At the HSE06 level, a (100) slab of tetragonal CoPtNi2 (No. 119) (9.0 Å film) (remark: doubtful: it includes the strain energy of another functional's geometry) shows a surface energy γ of 1.67 J m-2.

At the HSE06 level, a (110) slab of tetragonal ordered PbS0.5Se0.5 (No. 141) (4.2 Å film) (remark: doubtful: it includes the strain energy of another functional's geometry) shows a surface energy γ of 0.17 J m-2.